Calculated properties

Within r²SCAN, the (100) face of HfTi4N in C2/c is found to have a surface energy of 2.19 J/m². The (112) face of NiPt in I41/amd was studied in r²SCAN, where its surface energy equals 1.74 J/m². The (01-1) face of Bi3TaO8 in P-1 was studied in r²SCAN, where its surface energy equals 0.67 J/m². Within r²SCAN, the (010) surface of La2Co3NiB4 in C222 (no spin) is found to have a surface energy of 1.66 J/m².